crystal; case; functional; remark; result
bare Pt(111); ordered monolayer of the carboxylic acid C7HF5O2 (R-COOH → RCOO* + ½ H2, R = pentafluorophenyl), 3 molecules per nm², 1 per cell; rev-vdW-DF2; "this kind of calculation missed its lab check; such changes were mostly too negative"; ΔΦ -0.44 eV
uncoated GaN(10-10) substrate; ordered monolayer of the sulfonic acid C10H5F17O3S (R-SO3H → RSO3* + H*, R = 1H,1H,2H,2H-perfluorodecyl, H* on a surface anion), 2.43 × 10¹⁴ molecules/cm², 2 per cell; BEEF-vdW on rev-vdW-DF2 geometries; "this kind of calculation missed its lab check; such changes were mostly too negative"; change in work function after coating, taken as the vacuum-level step with band bending neglected 0.01 eV